[SevenNet-0 (machine-learned potential)] ordered Ir2Si0.5Ge0.5 in No. 31 (remark: doubtful: it relaxed to a cell whose proportions differ from the given one's by over 8%; without LO-TO splitting): highest optical phonon frequency at Γ = 345 cm-1
[OFR2] Nb2Ga3 in Cmcm (remark: doubtful: it includes the strain energy of another functional's geometry): formation energy from the elements = -0.16 eV per atom